Simulation summary

Crystal & Space group & Case & Theory & Remark & Result \\
\hline
beta-Ga2O3 & C2/m & N on O's site next to S on O's site, charge 0, spin 1/2, on the O site with 3 Ga at a mean 1.91 Å and the O site with 3 Ga at a mean 1.87 Å, about C1 symmetry, nucleus: S with 3 Ga at 2.19 to 2.28 Å, part of the defect, 3.21 Å from the atom with the most spin & HSE06 & this charge is never the stable one; the isotropic part lacks core polarization & principal ³³S hyperfine value (smallest in size) -2.91 MHz; principal ³³S hyperfine value (middle in size) -3.04 MHz; principal ³³S hyperfine value (largest in size) 6.22 MHz \\
hexagonal CdS (cadmium(II) sulfide) & No. 186 & wurtzite, uniaxial tension along [0001], all other stress components relaxed & r²SCAN & not checked against measurements & engineering tensile strain at the peak stress 16.9 % \\
tetragonal W$_5$Si$_3$ (pentatungsten trisilicide) & No. 140 & W$_5$Si$_3$-type phase, stretched in the [001] direction under uniaxial stress conditions & r²SCAN & - & lowest phonon frequency (over a small supercell's wavevectors without the translations, negative if imaginary, at 5% tensile strain) 1.47 THz \\
the reaction NiCp(NO)* → Ni(cyclo[CCHCHCHCH])(NO)* + H* on Si-terminated NiSi2(111) precovered with 5.2 I per nm² & - & 1.15 nm² cell & rev-vdW-DF2 & this method missed its lab check on clean surfaces' barriers; an adsorbed state may be short-lived & activation barrier from the adsorbed reactant 1.30 eV \\
InGaZnO$_4$ in a low-density amorphous state at 5.24 g/cm³ & - & O atom (bonded to 1 In and 2 Ga; 3.66 Å from the defect) at an O vacancy holding one H (charge -1; as H on metal; the missing O was bonded to 2 In and 1 Zn; nearest metals In at 1.5 Å, In at 1.8 Å, Zn at 2.1 Å, Ga at 3.3 Å and Zn at 3.5 Å) & HSE06 on r2SCAN geometries & such values missed their lab check; a learned potential made the glass; it may ionize in a larger cell; metals trap two of the electrons, and in HSE06 such forms are almost never as stable as charge +1 & quadrupole coupling C_Q of ¹⁷O 3.85 MHz \\
polar orthorhombic (Pca21) Hf$_{0.5}$Zr$_{0.5}$O$_2$ with C on 3.12% of the anion sites and compensating vacancies on 3.12% of the O sites & - & mechanically free, single Hf$_{16}$Zr$_{16}$C$_2$O$_{60}$ SQS, monodomain, long axis as 1, polarization as 3, sign of P taken from the fluorite reference & r²SCAN & not checked against measurements & piezoelectric constant d33 -0.4 pm/V; piezoelectric constant d31 -2.3 pm/V; piezoelectric constant d32 -1.8 pm/V; piezoelectric constant d15 -1.1 pm/V; piezoelectric constant d24 10.9 pm/V; piezoelectric constant d33,f of a clamped film (along c) -1.68 pm/V \\
free-standing 1T-ZrS$_2$ monolayer with Fe at the Zr site & - & - & rev-vdW-DF2 & such values missed their lab check & transition level above valence band (+1/-1) 0.48 eV; transition level below conduction band (+1/-1) 0.65 eV; transition level relative to the vacuum level (+1/-1) -6.11 eV \\
cubic boron monoarsenide & - & P$_{\mathrm{i}}$ defect, net charge +1 per defect, number density 1 x 10^20/cm^3, scattering by free charge carriers excluded & HSE06 (partly with r2SCAN force constants) + T-matrix and Boltzmann transport & the same calculation in r2SCAN missed its lab check on dopants that give free carriers; from a small supercell, whose images affect the defect strongly & lattice thermal conductivity at 200 K 98.8 W/(m K); lattice thermal conductivity at 400 K 81.3 W/(m K); lattice thermal conductivity at 600 K 71.6 W/(m K) \\
Sb adatom on free-standing 1L 1H-MoTe$_2$ with one V_Mo point defect & - & - & HSE06+rVV10 on r2SCAN+rVV10 geometries & not checked against measurements; leaving the opening costs more & barrier to pass through the sheet from its deepest site 2.28 eV \\
monoclinic HfO2 & P21/c & F on O's site next to Nb on Hf's site, charge 0, spin 1, on the O site with 3 Hf at a mean 2.08 Å, about C1 symmetry, nucleus: Hf with 7 O at 2.04 to 2.26 Å, 3.33 Å from the atom with the most spin & DD-PBE0 on HSE06 geometries & hardly checked against measurements for such a metal; the isotropic part lacks core polarization & isotropic ¹⁷⁷Hf hyperfine coupling a 3.65 MHz; axial ¹⁷⁷Hf hyperfine coupling b (A∥ = a + 2b) -0.10 MHz \\
gaseous BFBr2 & - & name: dibromofluoroborane & binary-encounter-Bethe (BEB) theory on G0W0 levels//ωB97X-D3(BJ) & this method missed its lab check & peak total electron-impact ionization cross section 10.5 Å² \\
gas-phase dissociation Zr(OMe)4(OMe2)⁺ → Zr(OMe)3(OMe2)⁺ + OCH3 & - & - & ωB97M-V//ωB97X-D3(BJ) & not checked against measurements & dissociation energy at 0 K 0.96 eV \\
rutile TiO2 & P42/mnm & Ir on Ti's site, charge +1, spin 1, about D2h symmetry, nucleus: O with 1 Ir at 1.97 Å and 2 Ti at 1.97 to 1.99 Å, 1.97 Å from the atom with the most spin, mean of 4 alike & HSE06 & - & principal ¹⁷O hyperfine value (smallest in size) 3.50 MHz; principal ¹⁷O hyperfine value (middle in size) 4.51 MHz; principal ¹⁷O hyperfine value (largest in size) -19.8 MHz; core-polarization part of the isotropic ¹⁷O hyperfine coupling 5.85 MHz \\
amorphous In$_2$O$_3$ & - & In atom (bonded to 6 O; 3.12 Å from the defect) at an O vacancy holding one H (charge +1; as H on metal; the missing O was bonded to 3 In; nearest metals In at 2.1 Å, In at 2.2 Å, In at 2.3 Å, In at 3.1 Å and In at 3.2 Å) & LAK on r2SCAN geometries & such values missed their lab check, which had only other elements; a learned potential made the glass & quadrupole coupling C_Q of ¹¹⁵In -121 MHz \\
the reactant complex of the gas-phase abstraction Ru(cod)(CO)3 + CH3 → Ru(cyclo[CH2CH2CHCHCH2CHCHCH])(CO)3 + CH4 & - & doublet; cod: 1,5-cyclooctadiene & ωB97M-V//ωB97X-D3(BJ) & not checked against measurements & enthalpy at 298 K relative to the separated reactants -4.7 kJ/mol \\
amorphous Si$_{40}$C$_{44}$H$_{60}$ (SiC:H, [H] = 42 at.%) & - & reaction Si-CH3 + HBr → Si-Br + CH4 of one molecule with one Si-CH3 bond, d(Si–C) = 1.89 Å, bond selected for a low-lying product, attacked Si 4-fold coordinated by C, leaving C bonded to 3 H and 1 Si, angles 104°, 109°, 122° to the bond & r2SCAN+rVV10 & barely checked against measurements; the glass is a bond-switching model; probably about 0.2 eV too low, to judge by coupled cluster on molecules; the highest of 2 saddles; a higher saddle may lie on the way & transition-state energy (relative to the free gas and the empty glass) 1.62 eV; activation barrier (from the molecule's lowest state beside the bond) 1.91 eV \\
CaF2 & Fm-3m & interstitial F next to interstitial F, in its lowest form at each charge & HSE06 & the supercell may bias an open shell's anisotropy; not checked against measurements & slope of the formation energy with tensile biaxial strain in the (001) plane (charge 0, minimum over orientations) -143 meV/%; slope of the formation energy with tensile biaxial strain in the (001) plane (charge 0, maximum over orientations) -106 meV/%; slope of the formation energy with tensile strain under uniaxial stress along [110] (charge 0, minimum over orientations) -57 meV/%; slope of the formation energy with tensile strain under uniaxial stress along [110] (charge 0, maximum over orientations) -15 meV/% \\
β-Si3N4(0001) with 6.0 NH2 and 6.0 NH per nm² & - & C atom (in a molecule with no bond to the surface; bonded to 2 H, N and C; C-N 1.46 Å, C-C 1.52 Å) of intact adsorbed Ta(NtBu)(NEt2)3, coverage 0.67 per nm² & r2SCAN ΔSCF on r2SCAN+rVV10 geometries & its lab check passed, but had no case like this & core-level C 1s binding energy (from the vacuum level of the adsorbate-free surface, calibrated to one measured line) 289.43 eV \\
hydroxylated (101) face of α-cristobalite (SiO$_2$) bearing 4.9 Q³ silanols per nm² & - & etch step (*O)3SiCl + HCl(g) + H2O(g) → (*O)2SiCl2 + *OH + H2O(g) (HCl breaking the Si-O back bond, with H2O as the proton's relay), 1.63 nm² supercell & HSE06-D3(BJ)//r2SCAN+rVV10 with a ωB97M-V cluster correction & r2SCAN+rVV10 missed its lab check on barriers; a higher saddle may lie on the way; a lower path may exist; a proton is already shared or passed in the adsorbed state & activation barrier (from the adsorbed state) 2.28 eV \\
gaseous NiCl2(tmeda) & - & name: dichloro(tetramethylethylenediamine)nickel & G0W0@ωB97X-D3(BJ)//ωB97X-D3(BJ) & not checked against measurements & binding energy of occupied level 7 (counted from the highest, with levels of like energy grouped) 10.2 eV; binding energy of occupied level 8 (counted from the highest, with levels of like energy grouped) 10.4 eV; binding energy of occupied level 9 (counted from the highest, with levels of like energy grouped) 10.4 eV; binding energy of occupied level 10 (counted from the highest, with levels of like energy grouped) 10.9 eV; binding energy of occupied level 11 (counted from the highest, with levels of like energy grouped) 10.9 eV; binding energy of occupied level 12 (counted from the highest, with levels of like energy grouped) 11.2 eV \\
ordered Hf$_{0.5}$Zr$_{0.5}$O$_2$ & No. 7 & (Ti$_{\mathrm{Hf}}$ + C$_{\mathrm{O}}$) complex, +2 charge state, polar o-phase, Hf and Zr ordered on alternate (001) planes, O site with O–Hf = 2.04–2.13 Å (×2) and O–Zr = 2.17 Å (×1) & r²SCAN & - & Bader charge of O (one atom 1.6 Å from the defect's centre) -1.20 e; Bader charge of O (one atom 1.8 Å from the defect's centre) -1.22 e; Bader charge of O (one atom 2.2 Å from the defect's centre) -1.32 e; Bader charge of O (one atom 2.5 Å from the defect's centre) -1.32 e; Bader charge of Hf (one atom 2.8 Å from the defect's centre) 2.58 e; Bader charge of Zr (one atom 3.0 Å from the defect's centre) 2.64 e \\
cubic CoSi (cobalt monosilicide) & No. 198 & antisite disorder, long-range order parameter S = 0.90 (S = 1 fully ordered, S = 0 fully random), ferromagnetic starting moments & LDA on PBEsol geometries & - & density of states at the Fermi level 0.40 states/(eV atom); energy above the perfect crystal 0.126 eV/atom \\
monoclinic ZrO2 & P21/c & Nb on Zr's site next to Si on Zr's site, charge 0, spin 1/2, about C1 symmetry, nucleus: Nb with 7 O at 2.00 to 2.51 Å, part of the defect and with the most spin & HSE06 & transition-metal guests' couplings missed their lab check; the orbital term is left out, and may be large & axial ⁹³Nb hyperfine coupling b (A∥ = a + 2b) 96.4 MHz \\
gas-phase formation of Mo(OOH)F$_4$ and HF from MoF$_5$ and H$_2$O$_2$ by protonolysis & - & - & ωB97X-D3(BJ) & - & reaction entropy at 298 K and 1 bar -30.8 J/(mol K); zero-point contribution to the reaction enthalpy -2.7 kJ/mol \\